single Rh adatom at a B-type step on Rh(111) with Sb in every other edge site by r2SCAN+rVV10 (remark: this method missed its lab check on metal adatoms; the adatom is metastable, as it's lower once it enters or rearranges the surface; the slab's magnetism may be an artefact; the added element's arrangement is assumed) -> adsorption energy at the step's foot, from the free atom (negative if bound) -4.924 eV
a single Ir adatom at a B step (with a triangular microfacet), with Al in every second site of its edge, of Ir(111) by RPBE (remark: the same calculation in r2SCAN+rVV10 missed its lab check on metal adatoms; the adatom is metastable, as it's lower once it enters or rearranges the surface; the added element's arrangement is assumed) -> adsorption energy at the step's foot, from the free atom (negative if bound) -5.618 eV
one Mo adatom at the triangular-microfaceted B step of the Al(111) surface by DFT (PBEsol) (remark: the same calculation in r2SCAN+rVV10 missed its lab check on metal adatoms; the adatom is metastable, as it's lower once it enters or rearranges the surface; functionals disagree on its spin) -> adsorption energy at the step's foot, from the free atom (negative if bound) -5.246 eV
isolated Cu adatom at an Ge-alloyed close-packed step edge on Cu(100) (Ge in alternate edge sites) by r2SCAN+rVV10 (remark: this method missed its lab check on metal adatoms; the added element's arrangement is assumed) -> adsorption energy at the step's foot, from the free atom (negative if bound) -3.755 eV
a single Mo adatom at a close-packed step, with Co in every second site of its edge, of Mo(110) by DFT (PBEsol) (remark: the same calculation in r2SCAN+rVV10 missed its lab check on metal adatoms; the added element's arrangement is assumed) -> adsorption energy at the step's foot, from the free atom (negative if bound) -6.490 eV
a single Ru adatom at a close-packed step of W(110) by RPBE (remark: the same calculation in r2SCAN+rVV10 missed its lab check on metal adatoms) -> adsorption energy at the step's foot, from the free atom (negative if bound) -6.198 eV